Simulation summary

compound	space group	system	method	remark	electron effective mass m* [m₀]	lab value
MoHfPbO6	F-43m	-	DFT-PBE	-	0.50	-
cubic PbCsBr3	Pm-3m	uniaxial [111] strain of +0.8%	PW91	-	0.22	-
ZnHfO3	R32	uniaxial [0001] strain of +1.5%	PBE+U	-	0.37	-
cubic perovskite AlBiO3	Pm-3m	at 5 GPa	r2SCAN+SOC	-	0.22	-
Sb2FeGaO6	R3	-	DFT-PBE	-	5.10	-
ordered Ge0.5Si2.5N4	I-4	(100) in-plane biaxial strain of +4.5%, no out-of-plane cell relaxation	DFT-r2SCAN	-	0.44	-
γ-HAlO2	Cmc21	(010) biaxial strain, ε = +1.6%	DFT (LDA)	-	0.42	-
zinc-blende GaP	-	-	DFT (LDA)	-	0.31	electron mass 0.35 m_e (298 K)
Cs4BiTaCl12	R-3m	-	PBE+D3(BJ)	doubtful	3.80	-
InAgNa2F6	Fm-3m	-	DFT-r2SCAN	-	0.51	-
Ag2PbO2	C2/c	+1.5% biaxial strain in the (001) plane	vdW-DF-cx	-	0.42	-
MgSrBaTeO6	F-43m	-	DFT-PBEsol	-	0.35	-
MoS2	-	free-standing 2D crystal, ε_biax = -1.2% in plane	GLLB-SC	-	0.46	-
AgLiCl2	P4/mmm	-	mBJ	-	0.41	-
Ti2PbSiO8	P3m1	-	DFT-PBE	-	0.76	-
CaNa2H2Cl2	P4/mmm	-	r2SCAN+D3(BJ)	-	0.63	-
HfLaNO2	Pmma	-	DFT-r2SCAN	-	0.58	-
BeZnSeTe	P3m1	-	DFT-PBEsol	-	0.21	-
Cd3Br4Cl2	P-1	(100) biaxial strain, ε = -3.6%	DFT (LDA)	-	0.26	-
CaBaHfZrO6	Pm	+2% uniaxial strain along [100]	DFT-PBEsol	-	0.68	-
high quartz (SiO2)	-	uniaxial [1-100] strain of -1.5%	DFT-PBEsol	-	0.52	SiO2 (amorphous): electron mass 0.5 m_e (film, tunnelling effective mass, thermally grown thin oxide, Fowler-Nordheim tunnelling)
ordered Ge0.125Si0.875C	R3m	(0001) biaxial strain, ε = +1.6%	DFT-r2SCAN	-	0.44	-
ordered Mg0.75Zn0.25Se	P3m1	-	DFT (LDA)	-	0.15	-
ordered Sc0.8Ga0.2N	R-3m	-	DFT-PBEsol	doubtful: the gap is so narrow that the bands may be inverted	0.29	-
CdBaOTe	Cmcm	-	rev-vdW-DF2	-	0.15	-
Mg2Zn2SeTe3	Pm	+1% biaxial strain in the (001) plane	PBE+D3	-	0.11	-
ordered Mg0.1Cd0.1Zn0.8Se	P3m1	(10-10) biaxial strain, ε = +3%	DFT-r2SCAN	-	0.13	-
ordered MgS0.75Te0.25	P3m1	-	PBEsol+D3	-	0.24	-
hexagonal La2O2S	-	+2.4% axial strain along [0001] at fixed cross-section	DFT-PBEsol	doubtful	0.94	-
defect chalcopyrite Al2HgTe4	-	under 2 GPa	DFT-PBEsol	-	0.25	-
willemite-II Si3N4	I-43d	-	GLLB-SC	doubtful	0.80	Si3N4 (amorphous): electron mass 0.5 m_e (film, approximate value)
HgNa2I4	I-4	-	DFT-PBEsol	-	0.40	-